Simulation summary

fluorinated monoclinic HfO2(001), with 7.6 bridging F per nm², recoil ejection of Hf from the surface, kick 50° from the outward normal at a random open azimuth to the Hf atom, which has 4 Hf-O and 2 Hf-F bonds to the surface and lies 1.13 Å below the highest atom, 1.06 nm² cell at 0 K, one trajectory after a recoil of 36.23 eV / r²SCAN molecular dynamics (remark: may be off, as the trajectory didn't conserve energy well) / ejection angle from the surface normal as the HfO2 clears the surface: 67 degrees / in-plane centre-of-mass kinetic energy of the HfO2 group as it comes free: 8.63 eV / kinetic energy of the HfO2 group about its centre of mass as it comes free: 2.41 eV / instantaneous kinetic energy of the substrate atoms as the HfO2 breaks clear: 4.69 eV / maximum atomic displacement in the slab as the HfO2 clears the surface: 1.64 Å